{"formula": "NH4Al(CO3)(OH)2", "sg": "Pnma", "xc": "r2SCAN+rVV10", "pressure coefficient dω/dp of the highest optical phonon [cm-1/GPa]": -17.9, "mode Grüneisen parameter of the highest-frequency phonon": -0.22, "minimum mode Grüneisen parameter for frequencies at or above 50 cm-1": -1.07, "B [GPa]": 44}
{"formula": "CuZrGe2", "sg": "P4/nmm", "xc": "DFT (r2SCAN)", "pressure coefficient dω/dp of the highest optical phonon [cm-1/GPa]": 3.6, "mode Grüneisen parameter of the highest-frequency phonon": 1.86, "minimum mode Grüneisen parameter for frequencies at or above 50 cm-1": 1.5, "B [GPa]": 125}
{"formula": "Ca2Sr2SbAsO", "sg": "I4mm", "xc": "r2SCAN+rVV10", "pressure coefficient dω/dp of the highest optical phonon [cm-1/GPa]": 14.3, "mode Grüneisen parameter of the highest-frequency phonon": 2.23, "minimum mode Grüneisen parameter for frequencies at or above 50 cm-1": 0.06, "B [GPa]": 53}
{"formula": "MnMg4O5", "sg": "C2/m", "xc": "r2SCAN+U", "pressure coefficient dω/dp of the highest optical phonon [cm-1/GPa]": 3.6, "mode Grüneisen parameter of the highest-frequency phonon": 1.01, "minimum mode Grüneisen parameter for frequencies at or above 50 cm-1": 0.88, "B [GPa]": 165}
{"formula": "IrGe4", "sg": "P3121", "xc": "DFT (r2SCAN)", "pressure coefficient dω/dp of the highest optical phonon [cm-1/GPa]": 2.5, "mode Grüneisen parameter of the highest-frequency phonon": 1.18, "minimum mode Grüneisen parameter for frequencies at or above 50 cm-1": 0.8, "B [GPa]": 123}
{"formula": "Ni2Y2O7", "sg": "Fd-3m", "xc": "r2SCAN+U", "pressure coefficient dω/dp of the highest optical phonon [cm-1/GPa]": 5.4, "mode Grüneisen parameter of the highest-frequency phonon": 1.76, "minimum mode Grüneisen parameter for frequencies at or above 50 cm-1": 0.39, "B [GPa]": 207}
{"formula": "Cr2TeO6", "sg": "P42/mnm", "xc": "r2SCAN+U", "pressure coefficient dω/dp of the highest optical phonon [cm-1/GPa]": 5.3, "mode Grüneisen parameter of the highest-frequency phonon": 1.48, "minimum mode Grüneisen parameter for frequencies at or above 50 cm-1": -5.4, "B [GPa]": 220}
{"formula": "TiO2(B)", "xc": "DFT (r2SCAN)", "pressure coefficient dω/dp of the highest optical phonon [cm-1/GPa]": 6.0, "mode Grüneisen parameter of the highest-frequency phonon": 1.40, "minimum mode Grüneisen parameter for frequencies at or above 50 cm-1": -1.79, "B [GPa]": 199, "experimental value": "TiO2 (tetragonal): bulk modulus = 206 GPa (polycrystal, 293 K, isotropic average from single-crystal data)"}